## Ta7Ni6 (R-3m), (10-11) surface, 12.5 Å film
HSE results
theoretical electronic band gap: 0.00 eV

## NbTe2 (P63/mmc)
r²SCAN results
remark: doubtful: it includes the strain energy of another functional's geometry
formation energy: -0.52 eV per atom

## Ni3Pd2GeSi3 (Amm2)
r²SCAN results
formation energy: -0.34 eV per atom

## Ni2ScSb(10-10) surface (P63/mmc), film 3.6 angstroms in thickness
r²SCAN results
electron work function: 3.39 eV

## SiSn (Fmmm), neutral lithium at an interstitial site, 48-atom supercell, Si-rich conditions
mBEEF results
remark: doubtful: it includes the strain energy of another functional's geometry
formation energy E_f: -0.15 eV

## ZnAg2La3(1 0 1) surface (P4/mmm), film 10.6 angstroms in thickness
HSE results
electron work function: 2.91 eV

## ScY12La3 (P4/mmm), neutral scandium antisite on the lanthanum site (site 2 of 2), 32-atom simulation cell
DFT-LDA results
average DOS within approximately ±0.4 eV of the Fermi level: 1.674 states/eV per atom

## GaAlSc8Y2N12 (Cm)
r2SCAN+rVV10 results
remark: doubtful: it includes the strain energy of another functional's geometry
formation energy: -1.93 eV per atom